| compound | symmetry | system | functional | remark | isotropic ²⁹Si hyperfine coupling a [MHz] | axial ²⁹Si hyperfine coupling b (A∥ = a + 2b) [MHz] |
|---|---|---|---|---|---|---|
| 4H-SiC | P63mc | interstitial Pt, 4H polytype, charge -1, spin 1/2, about C1 symmetry, nucleus: Si with 4 C at 1.84 to 1.89 Å, 2.98 Å from the atom with the most spin | r2SCAN on HSE06 geometries | rough, as it's sensitive to the k-mesh; the isotropic part lacks core polarization | -21.3 | -1.69 |
| silicon | - | tellurium-fluorine pair (Te_Si–F_i), charge 0, spin 1/2, about C3v symmetry, nucleus: Si with 4 Si at 2.35 to 2.36 Å, 5.79 Å from the atom with the most spin, mean of 6 alike | r2SCAN on HSE06 geometries | the cell is far too small for this state; sensitive to the k-mesh; the isotropic part lacks core polarization | -17.3 | -0.38 |
| beta-Si3N4 | P63/m | Si on N's site next to Si on N's site, charge -1, spin 1/2, on the N site with 3 Si at a mean 1.73 Å and the N site with 3 Si at a mean 1.73 Å, about C1 symmetry, nucleus: Si with 4 Si at 2.17 to 2.25 Å, part of the defect, 2.17 Å from the atom with the most spin | DD-PBE0 on HSE06 geometries | this charge is never the stable one; the isotropic part lacks core polarization | -9.13 | -2.04 |